Simulation summary

Q: What does HSE06 hybrid DFT give for BaMnGa3 [P4/mmm]?
A: The computed energy separation between the highest filled and lowest empty states is 0.000 eV and the maximum atom-resolved spin moment is 3.298 Bohr magnetons.

Q: What does HSE06 hybrid DFT give for a Te-for-I substitution in Cs2LiCrI6 [P-3m1] (substituted fraction x = 1/18)?
A: The computed energy separation between the highest filled and lowest empty states is 1.490 eV, the cell spin magnetic moment is 10 Bohr magnetons and the maximum atom-resolved spin moment is 3.289 Bohr magnetons.